First-principles data

We ran GGA-PBEsol on ScFeC2(100) surface [P4/nmm] (film thickness 9.9 Å) and found that its net moment is 0.2 μB/atom.
When a neutral Zn-on-Mg antisite in Sr2MgZnBi4 [C2] (32-atom cell, from the pure elements) is calculated with HSE (remark: doubtful: it includes the strain energy of another functional's geometry), the defect formation energy is 0.8 eV.
When NbMoWPt2Si6 [Cm] is calculated with r2SCAN+SOC, the density of states within about 0.4 eV of the Fermi level is 0.432 states/eV per atom and the energy of mixing from NbMo2Pt2Si6 and NbW2Pt2Si6 in the Cm structure is 0.535 meV/atom.
When silver nitrate(001) surface [P21212] (film thickness 20.4 Å) is calculated with HSEsol, the calculated band gap is 3.8 eV.
We ran r²SCAN on V_Te[0] (3-fold site) in a sheet of Sb2Te5 (35-site supercell) (remark: doubtful) and found that its electron affinity is 4.3 eV.
When the (11-20) surface of CuAlSe2 [R3m] (5.9 Å film) is calculated with HSE, the ionization energy is 5.7 eV.
When TiVMn2S8 [P-1] is calculated with BEEF-vdW (remark: doubtful: it includes the strain energy of another functional's geometry), the energy of formation is -0.8 eV/atom.
We ran HSEsol+SOC on mercury sulfide(101) surface [P42/mnm] (film thickness 14.4 Å) and found that its electron affinity is 3.7 eV.